Computed values

## hexagonal perovskite Ba5Ta4O15, phosphorus incorporated on the oxygen sublattice (site 1 of 3), 1 in 15
GGA-PBEsol results
calculated occupied-unoccupied gap: 0.000 eV